Relaxed structures from a DFT study of Br at the coincidence interface of Cu(111) with Ru(0001)

They can include metastable forms and reference structures, such as a clean host or a free molecule. Learned potentials proposed many of the starting structures, and made any amorphous part.

A periodic cell (BrCu107), relaxed in r2SCAN:
108
Lattice="10.727 0 0 0 10.727 0 0 0 10.727" pbc="T T T"
Cu 3.552 0.004 0
Br 7.151 0 0
Cu 1.784 1.795 0.001
Cu 5.288 1.865 0.005
Cu 9.016 1.863 0
Cu 0.022 3.601 0.001
Cu 3.551 3.599 0
Cu 7.154 3.598 0.003
Cu 1.787 5.363 0
Cu 5.356 5.361 0.001
Cu 8.945 5.365 0
Cu 0.023 7.128 0
Cu 3.553 7.126 -0.001
Cu 1.791 8.931 0
Cu 5.285 8.864 0
Cu 0.023 10.723 0
Cu 1.786 -0.001 1.796
Cu 0.011 1.796 1.798
Cu 3.558 1.8 1.799
Cu 1.784 3.581 1.796
Cu 5.355 3.59 1.8
Cu 8.948 3.592 1.8
Cu 0.005 5.365 1.796
Cu 3.57 5.361 1.796
Cu 7.151 5.366 1.795
Cu 1.789 7.144 1.796
Cu 5.353 7.137 1.798
Cu 8.947 7.138 1.798
Cu 0.016 8.927 1.796
Cu 3.561 8.93 1.799
Cu 5.287 0.001 1.868
Cu 7.153 1.861 1.869
Cu 7.148 8.864 1.866
Cu 9.014 10.723 1.866
Cu 0.022 0 3.6
Cu 3.552 0 3.601
Cu 1.785 1.796 3.583
Cu 5.354 1.798 3.593
Cu 8.948 1.796 3.592
Cu 0.004 3.583 3.581
Cu 3.567 3.582 3.582
Cu 7.152 3.6 3.6
Cu 1.786 5.364 3.58
Cu 5.355 5.365 3.582
Cu 8.946 5.365 3.582
Cu 0.005 7.146 3.582
Cu 3.569 7.144 3.583
Cu 7.152 7.128 3.6
Cu 1.787 8.93 3.582
Cu 5.353 8.927 3.594
Cu 8.948 8.928 3.594
Cu 7.152 10.724 3.601
Cu 1.787 0 5.364
Cu 5.358 -0.001 5.364
Cu 8.944 0 5.363
Cu 0.006 1.797 5.363
Cu 3.57 1.797 5.363
Cu 7.152 1.795 5.362
Cu 1.787 3.581 5.363
Cu 5.355 3.583 5.363
Cu 8.947 3.581 5.362
Cu 0.005 5.364 5.364
Cu 3.57 5.363 5.363
Cu 7.151 5.363 5.364
Cu 1.788 7.145 5.364
Cu 5.354 7.145 5.366
Cu 8.947 7.144 5.365
Cu 0.005 8.93 5.364
Cu 3.569 8.93 5.364
Cu 7.149 8.931 5.365
Cu 0.023 0 7.126
Cu 3.552 0 7.127
Cu 7.15 0.003 7.126
Cu 1.788 1.797 7.145
Cu 5.354 1.798 7.134
Cu 8.948 1.8 7.134
Cu 0.006 3.583 7.144
Cu 3.569 3.581 7.145
Cu 7.15 3.598 7.127
Cu 1.788 5.362 7.147
Cu 5.355 5.362 7.145
Cu 8.946 5.361 7.145
Cu 0.007 7.144 7.145
Cu 3.571 7.143 7.146
Cu 7.149 7.126 7.127
Cu 1.789 8.93 7.144
Cu 5.353 8.93 7.135
Cu 8.948 8.929 7.135
Cu 1.789 0.001 8.932
Cu 5.287 0.004 8.861
Cu 0.014 1.797 8.928
Cu 3.559 1.799 8.931
Cu 7.153 1.862 8.861
Cu 1.786 3.583 8.931
Cu 5.355 3.589 8.93
Cu 8.949 3.59 8.929
Cu 0.004 5.365 8.931
Cu 3.569 5.361 8.932
Cu 7.151 5.361 8.933
Cu 1.79 7.145 8.931
Cu 5.353 7.134 8.928
Cu 8.947 7.136 8.927
Cu 0.016 8.927 8.929
Cu 3.563 8.931 8.929
Cu 7.148 8.865 8.858
Cu 9.014 10.726 8.86
Cu 7.148 7.129 10.725
Cu 9.013 8.862 10.723

A periodic cell (BrCu108), relaxed in r2SCAN:
109
Lattice="10.727 0 0 0 10.727 0 0 0 10.727" pbc="T T T"
Cu 5.416 0.002 1.792
Cu 8.88 0.005 1.792
Br 1.779 1.108 1.798
Cu 7.145 1.822 1.792
Cu 3.907 1.958 1.788
Cu 10.385 1.962 1.793
Cu 1.786 3.721 1.793
Cu 5.439 3.685 1.793
Cu 8.851 3.683 1.794
Cu 3.588 5.404 1.792
Cu 7.147 5.377 1.792
Cu 10.708 5.402 1.794
Cu 5.443 7.082 1.792
Cu 8.854 7.082 1.792
Cu 1.784 7.215 1.792
Cu 3.861 8.812 1.789
Cu 10.437 8.815 1.791
Cu 7.15 8.924 1.792
Cu 1.788 9.653 1.79
Cu 7.147 0.007 3.596
Cu 5.405 1.798 3.636
Cu 8.885 1.802 3.638
Cu 3.604 3.636 3.614
Cu 7.144 3.603 3.612
Cu 10.69 3.635 3.615
Cu 1.784 5.402 3.597
Cu 5.378 5.39 3.61
Cu 8.915 5.387 3.611
Cu 3.599 7.148 3.609
Cu 10.695 7.147 3.609
Cu 7.148 7.154 3.612
Cu 5.413 8.934 3.624
Cu 8.885 8.934 3.627
Cu 3.609 10.671 3.618
Cu 10.688 10.675 3.621
Cu 1.785 1.962 3.921
Cu 1.781 8.815 3.868
Cu 1.784 0.003 5.426
Cu 5.379 0.005 5.388
Cu 8.917 0.006 5.389
Cu 3.629 1.8 5.418
Cu 7.146 1.803 5.394
Cu 10.667 1.801 5.42
Cu 5.374 3.599 5.384
Cu 8.917 3.599 5.386
Cu 3.602 5.388 5.388
Cu 7.146 5.376 5.386
Cu 10.693 5.388 5.388
Cu 5.379 7.158 5.388
Cu 8.915 7.156 5.388
Cu 3.616 8.934 5.422
Cu 7.148 8.947 5.395
Cu 10.678 8.934 5.424
Cu 1.786 3.685 5.452
Cu 1.785 7.083 5.452
Cu 3.586 0.008 7.156
Cu 7.148 0.013 7.156
Cu 10.708 0.008 7.158
Cu 1.785 1.822 7.154
Cu 5.385 1.803 7.156
Cu 8.911 1.804 7.156
Cu 3.603 3.603 7.155
Cu 7.147 3.592 7.155
Cu 10.693 3.603 7.156
Cu 1.784 5.375 7.156
Cu 5.378 5.376 7.155
Cu 8.917 5.374 7.155
Cu 3.603 7.154 7.156
Cu 7.148 7.154 7.156
Cu 10.692 7.154 7.156
Cu 1.784 8.925 7.158
Cu 5.386 8.947 7.156
Cu 8.909 8.946 7.156
Cu 1.783 0.007 8.888
Cu 5.379 0.006 8.923
Cu 8.918 0.006 8.924
Cu 3.626 1.802 8.893
Cu 7.148 1.804 8.918
Cu 10.668 1.802 8.895
Cu 5.376 3.599 8.925
Cu 8.918 3.6 8.926
Cu 1.786 3.68 8.86
Cu 3.603 5.387 8.922
Cu 7.147 5.374 8.925
Cu 10.695 5.386 8.924
Cu 1.783 7.081 8.86
Cu 5.381 7.157 8.923
Cu 8.916 7.154 8.923
Cu 3.618 8.934 8.891
Cu 7.15 8.947 8.916
Cu 10.677 8.933 8.889
Cu 1.786 1.96 10.4
Cu 1.781 8.815 10.44
Cu 7.15 0.008 10.714
Cu 5.409 1.8 10.673
Cu 8.886 1.802 10.674
Cu 3.604 3.635 10.697
Cu 7.146 3.603 10.7
Cu 10.692 3.637 10.698
Cu 1.785 5.401 10.715
Cu 5.378 5.388 10.7
Cu 8.917 5.386 10.702
Cu 3.599 7.146 10.7
Cu 10.694 7.144 10.702
Cu 7.149 7.154 10.7
Cu 5.415 8.933 10.685
Cu 8.885 8.933 10.686
Cu 3.608 10.672 10.694
Cu 10.687 10.674 10.691

A periodic cell (BrCu90Ru48), relaxed in r2SCAN with the first 25 atoms held:
139
Lattice="8.8487 2.1895 0 -6.3205 6.5684 0 0 0 23.3596" pbc="T T T"
Ru 1.865 1.82 19.224
Ru -0.64 2.51 19.224
Ru 6.286 2.876 19.211
Ru 3.736 3.631 19.201
Ru 1.248 4.398 19.211
Ru -1.245 5.075 19.206
Ru 5.706 5.415 19.201
Ru -3.764 5.81 19.211
Ru 3.176 6.228 19.201
Ru -6.305 6.564 19.224
Ru 0.625 6.946 19.206
Ru -1.931 7.631 19.206
Cu 0.414 1.442 21.442
Cu 3.009 1.428 21.478
Cu 5.542 1.465 21.459
Cu 1.751 3.516 21.503
Cu -0.872 3.696 21.478
Cu 6.797 3.752 21.503
Cu 0.398 5.747 21.459
Cu -4.779 5.815 21.503
Cu -2.171 5.871 21.459
Cu 1.633 7.959 21.478
Cu 4.341 3.645 21.597
Cu -3.459 3.742 21.597
Cu 2.886 5.696 21.597
Cu 1.669 0.763 0.166
Cu -2.134 2.947 0.212
Cu 0.381 2.922 0.167
Cu 2.951 2.929 0.216
Cu 5.511 2.92 0.229
Cu 8.004 2.915 0.169
Cu -0.892 5.127 0.181
Cu 1.63 5.079 0.228
Cu -3.409 5.17 0.221
Cu -2.104 7.329 0.182
Cu 0.408 7.28 0.185
Cu 2.915 7.292 0.213
Cu 4.194 5.12 0.273
Cu -0.877 2.214 2.243
Cu 1.648 2.234 2.243
Cu -5.918 6.606 2.241
Cu -3.398 6.629 2.248
Cu -0.871 6.601 2.244
Cu 4.195 2.229 2.26
Cu 6.732 2.209 2.254
Cu -2.149 4.417 2.255
Cu 0.367 4.403 2.252
Cu 2.912 4.411 2.283
Cu 5.454 4.408 2.281
Cu 1.657 6.591 2.262
Cu 4.184 6.613 2.278
Cu 0.379 1.523 4.301
Cu 2.908 1.531 4.304
Cu 5.444 1.512 4.301
Cu -3.414 3.706 4.324
Cu -0.896 3.701 4.308
Cu 1.632 3.712 4.316
Cu 4.172 3.704 4.327
Cu 6.705 3.694 4.312
Cu -4.666 5.909 4.31
Cu -2.148 5.899 4.296
Cu 0.381 5.891 4.305
Cu 2.915 5.899 4.328
Cu 1.663 8.085 4.304
Cu -2.164 7.386 6.343
Cu 0.404 7.389 6.337
Cu 1.623 0.835 6.354
Cu -2.163 2.965 6.359
Cu 0.356 3.01 6.37
Cu 2.879 3.017 6.372
Cu 5.424 2.986 6.37
Cu 7.966 2.999 6.371
Cu -3.416 5.187 6.361
Cu -0.891 5.19 6.353
Cu 1.644 5.201 6.376
Cu 4.165 5.179 6.39
Cu 2.927 7.389 6.373
Cu -2.158 4.391 8.347
Cu -0.845 6.728 8.318
Cu 1.587 2.322 8.441
Cu 4.102 2.314 8.403
Cu 6.691 2.31 8.424
Cu 0.384 4.505 8.421
Cu 4.166 6.645 8.442
Cu -3.487 6.69 8.356
Cu 1.671 6.707 8.425
Cu 0.363 0.113 8.453
Cu -0.898 2.276 8.455
Cu 5.403 4.441 8.46
Cu 2.882 4.498 8.462
Cu 5.342 1.75 10.434
Br -2.101 5.914 10.445
Cu 2.734 1.586 10.475
Cu -3.442 3.635 10.537
Cu -0.754 3.709 10.514
Cu -4.816 5.876 10.515
Cu 0.476 6.102 10.461
Cu 1.538 8.247 10.546
Cu 0.347 1.541 10.575
Cu 1.629 3.846 10.552
Cu 4.05 3.752 10.574
Cu 6.678 3.818 10.555
Cu 2.906 5.978 10.573
Ru 3.415 2.173 12.824
Ru 0.837 2.867 12.816
Ru 7.818 3.233 12.809
Ru 5.297 3.991 12.826
Ru 2.749 4.685 12.831
Ru 4.604 6.554 12.837
Ru -4.837 6.93 12.816
Ru 2.112 7.236 12.82
Ru -0.374 7.98 12.841
Ru -1.707 3.591 12.857
Ru 0.216 5.386 12.859
Ru -2.31 6.17 12.898
Ru 1.907 1.797 14.945
Ru -0.63 2.517 14.942
Ru 6.323 2.886 14.934
Ru -1.261 5.064 14.95
Ru 0.641 6.892 14.938
Ru -1.888 7.646 14.936
Ru 2.535 8.723 14.941
Ru 3.796 3.624 14.958
Ru 1.273 4.34 14.951
Ru 5.679 5.441 14.959
Ru -3.802 5.807 14.951
Ru 3.165 6.168 14.961
Ru 3.368 2.163 17.105
Ru 0.838 2.897 17.101
Ru 7.79 3.252 17.099
Ru -1.686 3.619 17.104
Ru 5.26 3.979 17.117
Ru 2.733 4.726 17.119
Ru 0.206 5.453 17.084
Ru -2.312 6.18 17.082
Ru 4.642 6.545 17.12
Ru -4.841 6.91 17.105
Ru 2.105 7.277 17.1
Ru -0.425 7.996 17.081

A periodic cell (BrCu90Ru48), relaxed in r2SCAN with the first 25 atoms held:
139
Lattice="8.8487 2.1895 0 -6.3205 6.5684 0 0 0 23.3596" pbc="T T T"
Ru 1.865 1.82 19.224
Ru -0.64 2.51 19.224
Ru 6.286 2.876 19.211
Ru 3.736 3.631 19.201
Ru 1.248 4.398 19.211
Ru -1.245 5.075 19.206
Ru 5.706 5.415 19.201
Ru -3.764 5.81 19.211
Ru 3.176 6.228 19.201
Ru -6.305 6.564 19.224
Ru 0.625 6.946 19.206
Ru -1.931 7.631 19.206
Cu 0.414 1.442 21.442
Cu 3.009 1.428 21.478
Cu 5.542 1.465 21.459
Cu 1.751 3.516 21.503
Cu -0.872 3.696 21.478
Cu 6.797 3.752 21.503
Cu 0.398 5.747 21.459
Cu -4.779 5.815 21.503
Cu -2.171 5.871 21.459
Cu 1.633 7.959 21.478
Cu 4.341 3.645 21.597
Cu -3.459 3.742 21.597
Cu 2.886 5.696 21.597
Cu 1.711 0.695 0.168
Cu 8.046 2.849 0.164
Cu -2.093 2.884 0.217
Cu 0.42 2.855 0.168
Cu 2.99 2.859 0.211
Cu 5.551 2.854 0.219
Cu 1.671 5.009 0.224
Cu -3.365 5.103 0.233
Cu -0.85 5.062 0.188
Cu 0.449 7.213 0.18
Cu 2.959 7.224 0.211
Cu -2.065 7.262 0.183
Cu 4.236 5.053 0.271
Cu -0.795 2.083 2.242
Cu 1.729 2.101 2.243
Cu 6.81 2.084 2.245
Cu -5.835 6.475 2.239
Cu -0.793 6.477 2.244
Cu 4.273 2.104 2.256
Cu -2.066 4.291 2.267
Cu 0.449 4.273 2.252
Cu 2.991 4.282 2.274
Cu 5.534 4.282 2.279
Cu -3.315 6.5 2.261
Cu 1.737 6.462 2.252
Cu 4.266 6.483 2.28
Cu 0.506 1.321 4.302
Cu 3.032 1.344 4.311
Cu -3.293 3.52 4.331
Cu -0.772 3.504 4.308
Cu 1.753 3.515 4.305
Cu 4.284 3.528 4.319
Cu 6.828 3.512 4.313
Cu -4.544 5.716 4.317
Cu -2.025 5.714 4.312
Cu 0.494 5.703 4.295
Cu 3.027 5.711 4.318
Cu -0.759 7.903 4.297
Cu 1.776 7.895 4.294
Cu 5.559 2.773 6.342
Cu 1.786 4.928 6.342
Cu 0.534 7.128 6.329
Cu 1.825 0.575 6.369
Cu -2.006 2.741 6.383
Cu 0.523 2.731 6.362
Cu 8.127 2.747 6.364
Cu 3.043 2.767 6.38
Cu -3.244 4.945 6.385
Cu -0.736 4.921 6.35
Cu 4.313 4.955 6.389
Cu -1.988 7.14 6.36
Cu 3.08 7.144 6.357
Cu 6.795 2.019 8.31
Cu 1.856 6.342 8.328
Cu -0.715 1.976 8.446
Cu 4.307 2 8.416
Cu -1.952 4.143 8.444
Cu 0.567 4.138 8.395
Cu -0.694 6.332 8.375
Cu -5.685 6.393 8.392
Cu 4.391 6.38 8.449
Cu 1.82 1.992 8.467
Cu 3.078 4.193 8.459
Cu 5.583 4.186 8.456
Cu -3.186 6.359 8.453
Cu 0.697 5.503 10.383
Cu -0.864 7.709 10.424
Cu 3.065 1.149 10.543
Cu -0.598 3.377 10.536
Cu 4.329 3.351 10.547
Cu 6.768 3.494 10.539
Cu -1.794 5.482 10.51
Cu 3.249 5.609 10.523
Br 1.713 7.893 10.498
Cu 0.611 1.307 10.574
Cu -3.171 3.415 10.583
Cu 1.929 3.424 10.561
Cu -4.315 5.6 10.553
Ru 1.482 0.367 12.829
Ru 3.357 2.219 12.818
Ru 0.809 2.907 12.817
Ru -1.719 3.671 12.822
Ru 5.287 4.018 12.828
Ru 2.707 4.711 12.825
Ru 0.16 5.465 12.832
Ru -2.365 6.247 12.824
Ru 4.604 6.55 12.822
Ru -1.032 1.115 12.874
Ru 5.88 1.472 12.886
Ru 2.097 7.285 12.878
Ru 4.406 1.099 14.926
Ru 1.881 1.825 14.945
Ru -0.652 2.553 14.948
Ru 3.777 3.655 14.948
Ru 1.244 4.38 14.932
Ru -1.291 5.104 14.932
Ru 3.155 6.188 14.947
Ru 0.614 6.923 14.939
Ru 6.306 2.923 14.963
Ru 5.671 5.467 14.965
Ru -3.811 5.827 14.951
Ru 2.525 8.752 14.963
Ru 3.357 2.177 17.098
Ru 0.829 2.914 17.098
Ru 7.784 3.267 17.111
Ru -1.693 3.637 17.105
Ru 5.249 3.996 17.122
Ru 2.72 4.739 17.115
Ru 0.194 5.468 17.079
Ru -2.322 6.193 17.079
Ru 4.632 6.555 17.122
Ru -4.85 6.922 17.105
Ru 2.095 7.285 17.105
Ru -0.436 8.009 17.088

A periodic cell (BrCu90Ru48), relaxed in r2SCAN with the first 25 atoms held:
139
Lattice="8.8487 2.1895 0 -6.3205 6.5684 0 0 0 23.3596" pbc="T T T"
Ru 1.865 1.82 19.224
Ru -0.64 2.51 19.224
Ru 6.286 2.876 19.211
Ru 3.736 3.631 19.201
Ru 1.248 4.398 19.211
Ru -1.245 5.075 19.206
Ru 5.706 5.415 19.201
Ru -3.764 5.81 19.211
Ru 3.176 6.228 19.201
Ru -6.305 6.564 19.224
Ru 0.625 6.946 19.206
Ru -1.931 7.631 19.206
Cu 0.414 1.442 21.442
Cu 3.009 1.428 21.478
Cu 5.542 1.465 21.459
Cu 1.751 3.516 21.503
Cu -0.872 3.696 21.478
Cu 6.797 3.752 21.503
Cu 0.398 5.747 21.459
Cu -4.779 5.815 21.503
Cu -2.171 5.871 21.459
Cu 1.633 7.959 21.478
Cu 4.341 3.645 21.597
Cu -3.459 3.742 21.597
Cu 2.886 5.696 21.597
Cu 1.662 0.768 0.167
Cu 0.373 2.926 0.169
Cu 2.943 2.933 0.217
Cu 5.503 2.923 0.229
Cu 7.997 2.919 0.169
Cu -2.142 2.951 0.212
Cu -0.899 5.131 0.179
Cu 1.623 5.083 0.225
Cu -3.416 5.173 0.219
Cu -2.112 7.334 0.182
Cu 0.401 7.285 0.184
Cu 2.909 7.297 0.211
Cu 4.187 5.123 0.271
Cu -0.892 2.22 2.244
Cu 1.633 2.241 2.246
Cu -5.931 6.616 2.241
Cu -3.412 6.635 2.246
Cu -0.885 6.61 2.239
Cu 4.179 2.237 2.261
Cu 6.718 2.217 2.253
Cu -2.159 4.424 2.253
Cu 0.355 4.411 2.253
Cu 2.897 4.42 2.281
Cu 5.439 4.413 2.278
Cu 1.645 6.601 2.256
Cu 4.171 6.621 2.274
Cu 0.357 1.535 4.31
Cu 2.883 1.539 4.306
Cu 5.422 1.522 4.298
Cu -3.43 3.713 4.312
Cu -0.91 3.708 4.308
Cu 1.615 3.722 4.32
Cu 4.148 3.716 4.325
Cu 6.682 3.707 4.318
Cu -4.688 5.922 4.305
Cu -2.166 5.909 4.289
Cu 0.368 5.909 4.295
Cu 2.894 5.913 4.322
Cu 1.638 8.102 4.3
Cu -3.444 5.206 6.34
Cu -0.894 5.213 6.32
Cu -2.193 7.394 6.341
Cu 0.368 7.404 6.345
Cu 1.599 0.845 6.37
Cu -2.184 2.996 6.368
Cu 0.339 3.023 6.388
Cu 2.855 3.02 6.382
Cu 5.393 2.986 6.358
Cu 7.932 3.021 6.38
Cu 1.62 5.215 6.376
Cu 4.136 5.196 6.37
Cu 2.88 7.416 6.352
Cu -2.135 4.516 8.311
Cu -0.912 6.721 8.344
Cu 0.324 0.136 8.448
Cu 4.07 2.301 8.424
Cu 6.647 2.312 8.436
Cu 5.368 4.426 8.38
Cu 0.353 4.53 8.432
Cu -3.487 6.683 8.392
Cu 1.621 6.722 8.426
Cu 4.099 6.687 8.366
Cu -0.93 2.308 8.47
Cu 1.569 2.322 8.469
Cu 2.856 4.505 8.462
Cu -2.115 6.042 10.35
Cu 2.735 1.454 10.518
Cu 5.252 1.643 10.453
Cu 6.614 3.732 10.55
Cu -0.729 3.864 10.543
Cu -4.862 5.928 10.491
Cu 0.312 6.134 10.453
Cu 1.511 8.233 10.549
Cu 0.291 1.597 10.576
Cu 3.993 3.678 10.588
Br -3.315 3.801 10.588
Cu 1.623 3.808 10.55
Cu 2.74 5.99 10.556
Ru 3.416 2.167 12.832
Ru 0.843 2.859 12.819
Ru 7.816 3.233 12.815
Ru 2.75 4.683 12.825
Ru 0.206 5.383 12.828
Ru -4.831 6.926 12.816
Ru 2.121 7.239 12.819
Ru -0.361 7.971 12.827
Ru -1.685 3.586 12.895
Ru 5.29 3.951 12.878
Ru -2.309 6.194 12.856
Ru 4.631 6.532 12.862
Ru 1.905 1.798 14.949
Ru -0.625 2.511 14.946
Ru 6.33 2.881 14.945
Ru -1.26 5.075 14.934
Ru -3.789 5.813 14.944
Ru 0.648 6.892 14.93
Ru -1.886 7.632 14.924
Ru 2.542 8.721 14.944
Ru 3.794 3.625 14.969
Ru 1.275 4.343 14.95
Ru 5.682 5.434 14.979
Ru 3.162 6.165 14.955
Ru 3.37 2.159 17.104
Ru 0.84 2.898 17.105
Ru 7.794 3.25 17.101
Ru -1.681 3.621 17.104
Ru 5.262 3.977 17.121
Ru 2.734 4.727 17.122
Ru 0.208 5.454 17.08
Ru -2.31 6.178 17.084
Ru 4.641 6.547 17.12
Ru -4.839 6.908 17.104
Ru 2.107 7.275 17.1
Ru -0.424 7.993 17.08

A periodic cell (BrCu90Ru48), relaxed in r2SCAN with the first 25 atoms held:
139
Lattice="8.8487 2.1895 0 -6.3205 6.5684 0 0 0 23.3596" pbc="T T T"
Ru 1.865 1.82 19.224
Ru -0.64 2.51 19.224
Ru 6.286 2.876 19.211
Ru 3.736 3.631 19.201
Ru 1.248 4.398 19.211
Ru -1.245 5.075 19.206
Ru 5.706 5.415 19.201
Ru -3.764 5.81 19.211
Ru 3.176 6.228 19.201
Ru -6.305 6.564 19.224
Ru 0.625 6.946 19.206
Ru -1.931 7.631 19.206
Cu 0.414 1.442 21.442
Cu 3.009 1.428 21.478
Cu 5.542 1.465 21.459
Cu 1.751 3.516 21.503
Cu -0.872 3.696 21.478
Cu 6.797 3.752 21.503
Cu 0.398 5.747 21.459
Cu -4.779 5.815 21.503
Cu -2.171 5.871 21.459
Cu 1.633 7.959 21.478
Cu 4.341 3.645 21.597
Cu -3.459 3.742 21.597
Cu 2.886 5.696 21.597
Cu 1.672 0.781 0.163
Cu 0.383 2.941 0.17
Cu 2.953 2.947 0.214
Cu 5.515 2.938 0.228
Cu 8.006 2.933 0.169
Cu -2.13 2.965 0.211
Cu -0.888 5.145 0.181
Cu 1.632 5.099 0.23
Cu -3.408 5.187 0.217
Cu -2.102 7.347 0.181
Cu 0.41 7.298 0.185
Cu 2.917 7.311 0.213
Cu 4.196 5.136 0.271
Cu -0.871 2.25 2.246
Cu 1.652 2.267 2.241
Cu -5.912 6.643 2.24
Cu -0.866 6.637 2.244
Cu -3.392 6.661 2.242
Cu 6.74 2.246 2.253
Cu 4.199 2.264 2.255
Cu 0.373 4.441 2.258
Cu 2.915 4.446 2.281
Cu 5.46 4.442 2.277
Cu -2.143 4.452 2.252
Cu 1.661 6.63 2.261
Cu 4.19 6.645 2.273
Cu 0.387 1.575 4.307
Cu 2.913 1.577 4.296
Cu 5.457 1.57 4.295
Cu -3.405 3.753 4.319
Cu -0.888 3.755 4.311
Cu 1.64 3.76 4.316
Cu 4.18 3.752 4.317
Cu 6.712 3.752 4.314
Cu -2.139 5.949 4.293
Cu 0.391 5.947 4.307
Cu -4.66 5.956 4.3
Cu 2.918 5.95 4.323
Cu 1.67 8.141 4.306
Cu -3.398 5.254 6.346
Cu -2.13 7.459 6.319
Cu 0.407 7.457 6.348
Cu 1.641 0.892 6.354
Cu -2.153 3.056 6.38
Cu 0.361 3.082 6.376
Cu 2.891 3.072 6.364
Cu 5.44 3.061 6.372
Cu 7.963 3.08 6.367
Cu 4.173 5.227 6.361
Cu -0.878 5.262 6.354
Cu 1.648 5.262 6.377
Cu 2.925 7.456 6.364
Cu 4.191 6.685 8.342
Cu -3.374 6.779 8.323
Cu 0.348 0.218 8.401
Cu 1.598 2.406 8.425
Cu 4.133 2.396 8.397
Cu 6.691 2.385 8.439
Cu -2.126 4.544 8.408
Cu 0.385 4.601 8.436
Cu -0.86 6.788 8.364
Cu 1.667 6.781 8.429
Cu -0.901 2.382 8.469
Cu 5.423 4.537 8.461
Cu 2.893 4.574 8.457
Cu 2.819 1.713 10.432
Cu -1.994 6.066 10.39
Cu 5.28 1.751 10.456
Cu -3.273 3.749 10.546
Cu -0.783 3.949 10.52
Cu 0.414 6.194 10.478
Cu 0.293 1.731 10.559
Cu 1.63 3.894 10.553
Cu 4.095 3.877 10.563
Cu 6.669 3.869 10.56
Br -4.586 5.911 10.573
Cu 2.864 6.013 10.569
Cu 1.489 8.322 10.563
Ru 3.418 2.161 12.825
Ru 0.846 2.867 12.816
Ru 7.814 3.224 12.808
Ru -1.71 3.584 12.827
Ru 5.297 3.967 12.825
Ru 2.75 4.687 12.831
Ru 0.198 5.367 12.829
Ru -0.38 7.956 12.831
Ru -2.3 6.166 12.882
Ru 4.629 6.522 12.889
Ru -4.832 6.905 12.857
Ru 2.082 7.222 12.853
Ru 1.904 1.799 14.935
Ru -0.631 2.509 14.943
Ru 6.322 2.878 14.936
Ru -1.266 5.057 14.931
Ru 5.682 5.427 14.946
Ru 0.639 6.884 14.939
Ru -1.896 7.629 14.929
Ru 3.793 3.615 14.955
Ru 1.269 4.336 14.954
Ru -3.794 5.8 14.965
Ru 3.158 6.159 14.976
Ru 2.527 8.717 14.954
Ru 3.368 2.158 17.104
Ru 0.838 2.893 17.104
Ru 7.789 3.249 17.1
Ru -1.685 3.615 17.099
Ru 5.26 3.975 17.116
Ru 2.731 4.72 17.121
Ru 0.203 5.448 17.08
Ru -2.311 6.174 17.083
Ru 4.643 6.538 17.125
Ru -4.842 6.909 17.106
Ru 2.103 7.274 17.107
Ru -0.427 7.991 17.078
